DFT results

freestanding (201)-oriented antipolar Pbca Hf0.5Zr0.5O2 thin film with a thickness of 8 cation layers, cations ordered in alternating Hf and Zr planes, 3 H2O added to each face of the 75 Å² surface cell, Miller indices for a 10.0 × 5.2 × 5.1 Å cell by r2SCAN+rVV10 (remark: not checked against measurements; sensitive to the arrangement of H) → average nearest-neighbour bond length in cation plane 7 starting from the higher-vacuum-level face 2.142 angstrom, average nearest-neighbour bond length in cation plane 8 starting from the higher-vacuum-level face 2.082 angstrom